Computed values

ZrBr [R-3m], r2SCAN structure by LAK + Boltzmann transport with a constant relaxation time (remark: the same calculation in r2SCAN missed its lab check on Hall coefficients for a constant mean free path; without dispersion, so weakly bound layers or chains may lie too far apart; its Fermi surface is small, so slight doping could change this greatly; it has a gap, or nearly one, in some functional, so may be no metal; the mean Hall coefficient's sign depends on the scattering that is assumed; so anisotropic that a polycrystal's value can lie far from the mean; numerically unsure, as it hardly conducts in one direction) → ordinary Hall coefficient R0 at 295 K in a weak field parallel to a (negative for electron-like carriers) 14.6 ×10⁻¹⁰ m³/C, ordinary Hall resistivity per unit field ρH/B at 295 K for weak B along c (negative for electron-like conduction) 518 ×10⁻¹⁰ m³/C, ordinary RH at 295 K (low-field limit, directional average, negative if electron-like) 182 ×10⁻¹⁰ m³/C